With PET-OMat-S (machine-learned potential), we obtain for the V-Rh-Ni-Zn compound VRhNiZn (space group No. 99) a bulk modulus of 169 GPa.
With HSE06, we obtain for the Ba-Cu-Au compound Ba$_4$CuAu$_2$ (space group No. 12) a bulk modulus of 18 GPa.
Calculations on SnSiO4 (space group P63) with rigid-ion Morse (force field) (remark: doubtful) yield a bulk modulus of 98 GPa.
With HSE06, we obtain for the Y-Mn-Ga compound Y$_2$MnGa$_3$ (space group No. 194) a bulk modulus of 73 GPa.